Simulation summary

[LDA on r2SCAN+rVV10 geometries] freestanding HfO2 membrane with (110) faces and 8 cation layers, derived from the tetragonal P42/nmc polymorph, Miller indices referred to a 3.6 × 3.6 × 5.2 Å cell, 2 H2O adsorbed per 26 Å² surface cell on each side (remark: the same calculation in r2SCAN+rVV10 missed its lab check; it may have no barrier to the lower form; only metastable): surface energy (mean of both faces, relative to the crystal and free H2O at 0 K) = -0.68 J/m², energy change from the bare film (per H2O taken up, negative if favorable) = -2.292 eV
[LDA on r2SCAN+rVV10 geometries] Pca2_1 ZrO2 (101) slab in vacuum (8 cation layers), polar axis c, in-plane lattice relaxed, with areas as cut, with 1 × (OH⁻ added on the positive face and H⁺ added on the negative face) per 37 Å² cell (remark: not checked against measurements): surface energy (mean of both faces, relative to the crystal and free H2O at 0 K) = 1.17 J/m², energy relative to the bulk monoclinic (P21/c) phase and free H2O at 0 K = 378.7 meV per cation, energy of the crystal that it was cut from relative to the bulk monoclinic (P21/c) phase = 40.1 meV per cation
[PBEsol on r2SCAN+rVV10 geometries] a free-standing (111) film of 8 cation layers cut from polar orthorhombic (Pca21) Hf0.5Zr0.5O2, polar axis c, Hf and Zr in alternate planes, with 1 × (F⁻ added on the positive face and O replaced by F on the negative face) per 45 Å² cell (remark: not checked against measurements): surface energy (mean of both faces, relative to the crystal and free HF and H2O at 0 K) = 0.81 J/m², energy relative to the bulk monoclinic (P21/c) phase and free HF and H2O at 0 K = 198.7 meV per cation, energy of the crystal that it was cut from relative to the bulk monoclinic (P21/c) phase = 55.2 meV per cation, energy change from the bare film (per pair of charges put on the faces, taking up HF and giving off H2O, negative if favorable) = -3.560 eV, vacuum level at the polarization's positive face minus that at its negative face = 0.63 eV